Computed values

Zr3Ta4C7 in P1, No. 1, C_{i}⁰, 42-atom cell, chemical potentials of the pure elements
functional: PET-OMAD-S (machine-learned potential)
formation energy: 3.51 eV

Sr2Ni2Sn2N in C2/m, (010) surface, 8.3 Å film
functional: SevenNet-l3i5 (machine-learned potential)
surface energy: 0.76 J/m²

ordered ScSe0.8S0.2 in I4/m, No. 87
functional: PET-MAD-S 1.6 (machine-learned potential)
shear modulus (Hill average): 46.32 GPa
Young's modulus (Hill average): 118.3 GPa
elastic constant C11: 180.9 GPa
elastic constant C12: 52.06 GPa
elastic constant C13: 30.06 GPa
elastic constant C33: 211.2 GPa

HfV2O7 in Pa-3
functional: GGA-PBEsol
formation energy: -2.75 eV per atom

InAlGa2P3As in Pm
functional: r²SCAN
volume: 22.2 Å³ per atom

Zr3CoSi2 in Pnma, No. 62
functional: r²SCAN
density of states within about 0.4 eV of the Fermi level: 0.648 states/eV per atom

Zr3Ni8Al in Cm, No. 8
functional: HSE
density of states within about 0.4 eV of the Fermi level: 0.495 states/eV per atom

ilmenite-type NiTiO3, Sn_{Ni}, with 25% tin
functional: BLYP
remark: not the ground state
net spin moment of the cell: 5.998 μB
largest spin moment on one atom: 1.522 μB

ordered ScMnSi0.75Ge0.25 in Pm, No. 6
functional: HISS
theoretical band gap: 0.00 eV

RhIn2 in I4/mcm, No. 140
functional: HSE
theoretical band gap: 0.00 eV

NiF3 in R-3, (11-20) surface, 4.8 Å film
functional: r²SCAN
remark: doubtful: the cells may be in different spin or electronic states, so their differences needn't come from the stated change
surface energy: 0.78 J/m²

ordered Mg1.5Cd0.5SnO4 in C2/m, No. 12, Sb_{Sn}, substitution level 1/4
functional: r²SCAN+D3(BJ)
remark: doubtful: it includes the strain energy of another functional's geometry
substitution energy: 2.18 eV